Q: What does DFT-r2SCAN give for Se at the Ge position in Sr3GeO (Pnma, #62) (sublattice concentration 1/8) (remark: doubtful: the moment doesn't fit the electron count, so bands are partly filled on this k-mesh)?
A: The net spin magnetic moment per cell is 1.25 μB and the highest spin magnetic moment among all atomic sites is 0.053 μB.

Q: What does HSE06+D3 give for a sheet of InSbSe3 (P3m1) (2 layers)?
A: The mean nearest-neighbour (NN) spacing is 2.749 Å, the thickness between the outermost atoms is 16.20 Å and the mean interlayer distance is 9.696 Å.

Task: estimate the DFT-PBEsol result for neutral Sc on the K site in K2ScRuO6 (Fm-3m, #225) (40-site supercell).
Answer: DOS near EF (about ±0.4 eV) 0.443 states/eV per atom

Task: estimate the mBEEF result for YHOSe (P2_1/m, #11) (remark: doubtful: it includes the strain energy of another functional's geometry).
Answer: E_f -2.17 eV atom⁻¹

Task: estimate the DFT-PBEsol result for Sc3S2 (R-3m, #166).
Answer: elastic stiffness constant C33 154.8 GPa, elastic stiffness constant C44 51.66 GPa, Poisson's ratio νH in the Hill approximation 0.272, longitudinal sound velocity vl (polycrystalline) 6.611 km s⁻¹, vt (polycrystal) 3.701 km s⁻¹ and θD from the mean sound velocity 460.7 K

Q: What does DFT-HSE06 give for Y4Hf4Zn7Cd (C2/m) (far pair) (remark: doubtful: it includes the strain energy of another functional's geometry)?
A: The pair interaction energy (negative = attractive) is -0.007 eV.

Task: estimate the DFT-HSE06 result for SrYNi2Ge4 (C2, #5).
Answer: DOS near EF (about ±0.4 eV) 0.303 states/eV per atom

Task: estimate the DFT-HSE06 result for TaNi2Al3 (P4/mmm, #123) (remark: doubtful: it includes the strain energy of another functional's geometry).
Answer: E_f -0.60 eV atom⁻¹

Task: estimate the mBEEF result for Cs2SnCl3Br (I4mm).
Answer: direction-averaged hole mass mh (harmonic mean) 0.252 mₑ

Task: estimate the DFT-PBEsol result for a neutral Cu-site vacancy (site 2 of 2) in ordered Cu3In0.5Ga0.5 (P-6m2, #187) (24-site supercell).
Answer: DOS near EF (about ±0.4 eV) 0.324 states/eV per atom

Task: estimate the DD-RSH-CAM result for W2Mo2S7Te (Pm, #6).
Answer: computed largest gap near EF 1.134 eV and computed occupied-unoccupied gap 1.134 eV

Task: estimate the DFT-HSE06 result for HfTi2In (P4/mmm, #123).
Answer: DOS near EF (about ±0.4 eV) 0.800 states/eV per atom

Task: estimate the SevenNet-l3i5 (machine-learned potential) result for a (1 0 0) slab of LaIrSbO (P4/nmm, #129) (8.4 Å thick).
Answer: surface energy per unit area 0.70 J m⁻²

Task: estimate the DFT-PBEsol result for a (10-10) slab of Sn3Sb2Se6 (P-31m, #162) (12.1 Å thick).
Answer: mean nearest-neighbour (NN) spacing 2.746 Å, height difference between the highest and lowest nuclei in the film 9.886 Å and shortest interatomic distance 2.693 Å

Q: What does MACE-MPA-0 (machine-learned potential) give for RuCo3Ni3Zn (Fmm2, #42)?
A: The mean atomic volume is 11.7 Å³/atom.

Task: estimate the r2SCAN+D3(BJ) result for Sb substituting for Ta (site 2 of 2) in Ta2W3S8Se2 (P1) (1 in 4) (remark: doubtful: the average over energy may be far from the value at the Fermi level itself, and can even change the other way).
Answer: DOS near EF (about ±0.4 eV) 0.241 states/eV per atom